Calculated properties

Task: estimate the HISS result for Al_In + H near the interface of amorphous HfO₂ on amorphous In₂O₃ (0.3 Å into the a-In₂O₃ from interface 1) (remark: one site in one model; shallow levels aren't counted).
Answer: stable charge state q for any EF in the a-In₂O₃ gap 1 e

Task: estimate the scalar-relativistic r2SCAN result for the copper–mercury neutral-atom pair in isolation (lowest-energy electronic state found).
Answer: energy separation of the two lowest-lying electronic configurations found at an internuclear distance of 1.2 Å 0.33 eV, energy separation of the two lowest-lying electronic configurations found at an internuclear distance of 1.3 Å 0.28 eV and energy separation of the two lowest-lying electronic configurations found at an internuclear distance of 1.4 Å 0.71 eV

Q: What does r2SCAN+rVV10 give for AlF₃/hydroxylated α-Al₂O₃(0001), bridging OH density 15.3 nm⁻² (undissociated, 0.73 molecules/nm²)?
A: The adsorbate net charge from Bader analysis is -0.04 e and the VL shift upon adsorption is 0.96 eV.

Task: estimate the rev-vdW-DF2//r2SCAN+rVV10 result for the reaction SiMe3Cl → SiMe3* + Cl* (SiMe3Cl = chlorotrimethylsilane) on bare Ru(0001) (1.01 nm² cell) (remark: not checked against measurements).
Answer: ΔE_rxn (separated reactants → adsorbed products, surface annealed) -1.89 eV

Q: What does transition-state theory on optB88-vdW//r2SCAN+rVV10 give for the reaction Hf(NMe2)4 → C8H23HfN4* + H* (by C-H scission; Hf(NMe2)4 = tetrakis(dimethylamido)hafnium) at a full inhibitor layer of HCOOH (bound by HCOOH → CHO2* + ½ H2; 6.7 per nm²) on bare Cu(111) surface (A = 1.48 nm², P = 10 Pa) (remark: not checked against measurements; an unconfirmed saddle; the inhibitors move aside, over an unknown barrier; with estimated vibrations)?
A: The Arrhenius activation energy of the reaction from the adsorbed state at 250 °C is 0.55 eV, the log10(k/s⁻¹) from the adsorbed state at 250 °C is 7.8, the log10 of the backward rate constant (s⁻¹) at 250 °C is 5.0 and the base-10 logarithm of the reactive sticking coefficient, 250 °C is -4.5.

Q: What does rev-vdW-DF2 with spin-orbit coupling give for a 5-layer stack of MoS2 in AbA BcB CaC AcA CbC stacking (sites lettered from the bottom, anions in capitals) (remark: not checked against measurements)?
A: The atom-averaged electrostatic potential of layer 2 minus that of layer 1 (counting from the bottom) is -52.8 mV, the atom-averaged electrostatic potential of layer 3 minus that of layer 2 (counting from the bottom) is -63.1 mV, the atom-averaged electrostatic potential of layer 4 minus that of layer 3 (counting from the bottom) is -1.4 mV and the atom-averaged electrostatic potential of layer 5 minus that of layer 4 (counting from the bottom) is -69.7 mV.

Task: estimate the r2SCAN+rVV10 result for one Ni atom on free-standing pristine monolayer GaS (at the transition state for passing through).
Answer: absolute out-of-plane displacement from the sheet mid-plane 0.84 Å, Bader charge on the Ni atom 0.03 e, Ni magnetic moment (Hirshfeld) 0.00 μ_B, total magnetization 0 μ_B, minimum Ni–Ga separation 2.23 Å and minimum Ni–S separation 2.37 Å

Q: What does HSE06 ΔSCF give for the mean line of the regular O atoms inside the amorphous SiO2 on the channel's lower face in a stack of Al₂O₃/SiO₂ bilayer on (001) silicon (remark: one small model of the interface; includes this model's interface dipole)?
A: The EB(O 1s) relative to the Si VBM, calibrated with one experimental line is 532.03 eV.